DFT results

formula & symmetry & case & theory & Bader charge of O (ground state) [e] & change in the Bader charge of O (from the perfect crystal) [e] \\
\hline
InGaZnO4 & P2/m & interstitial H next to interstitial O, Ga and Zn ordered in rows, charge -1, atom: O with 2 Ga at 1.80 to 1.99 Å and 2 Zn at 2.13 to 2.20 Å, 2.3 Å from the defect & DFT-r2SCAN & -1.31 & -0.01 \\